First-principles data

AlSi2Se6 (space group C222) / SCAN / density of states within about 0.2 eV of the Fermi level 0.668 states/eV per atom
TiLi4CO6 (space group C2) / MACE-MPA-0 (machine-learned potential) / formation energy -2.31 eV/atom